Pt diffusion in Cu (bulk) by DFT-PBEsol (remark: the same calculation in r2SCAN missed its lab check) → relative energy of substitutional Pt, referenced to the most stable Pt state there 0.00 eV, ΔE(Pt_Cu–V_Cu) vs. the lowest-energy Pt configuration there 1.22 eV